[r²SCAN] In5Y3O12 in Ia-3d, No. 230: depth of the self-trapped hole's level = 1.43 eV, hole self-trapping energy = 0.44 eV, depth of the level of a hole self-trapped on O = 1.43 eV
[r²SCAN] Sc(OH)3 in R-3: depth of the self-trapped hole's level = 2.71 eV, hole self-trapping energy = 1.079 eV
[r²SCAN] α-cristobalite SiO2 in P41212: depth of the self-trapped hole's level = 1.87 eV, hole self-trapping energy = 0.598 eV
[r²SCAN] ZnN6 in C2, No. 5: depth of the self-trapped hole's level = 1.82 eV, hole self-trapping energy = 0.707 eV
[r²SCAN] WLa6O12 in R-3, No. 148: depth of the self-trapped hole's level = 2.01 eV, hole self-trapping energy = 0.687 eV
[r²SCAN+rVV10] Cd(C4H3O2N2)Cl·H2O in P21/c, No. 14: depth of the self-trapped hole's level = 1.20 eV, hole self-trapping energy = 0.54 eV
[r²SCAN] β-Rb2CO3: depth of the self-trapped hole's level = 1.87 eV, hole self-trapping energy = 0.845 eV
[r²SCAN] SnHf3O8 in P2, No. 3: depth of the self-trapped hole's level = 1.96 eV, hole self-trapping energy = 0.74 eV, depth of the level of a hole self-trapped on O = 1.96 eV
[r²SCAN+rVV10] shortite Na2Ca2C3O9: depth of the self-trapped hole's level = 2.42 eV, hole self-trapping energy = 0.929 eV
[r²SCAN+rVV10] Zn(IO3)2·2H2O in P-1, No. 2: depth of the self-trapped hole's level = 2.02 eV, hole self-trapping energy = 0.529 eV
[r²SCAN] TaInCa2O6 in P21/c, No. 14: depth of the self-trapped hole's level = 1.93 eV, hole self-trapping energy = 0.69 eV
[r²SCAN] karrooite (MgTi2O5) in Cmcm: depth of the self-trapped hole's level = 2.06 eV, hole self-trapping energy = 0.593 eV